Calculated properties

α-quartz SiO2(0001) with 9.7 F per nm², etch step (*O)SiF3 + HF(g) + HF(g) → *OH + HF(g) + SiF4(g) (HF breaking the last Si-O back bond, with a second HF as the proton's relay; once the site has reacted with 1 HF), 1.44 nm² cell; HSE06-D3(BJ)//r2SCAN+rVV10 with a CCSD(T) cluster correction (remark: not checked against measurements; a lower adsorbed state, with the proton already passed, may exist); co-adsorption energy of the two reactant molecules (negative if bound): -0.51 eV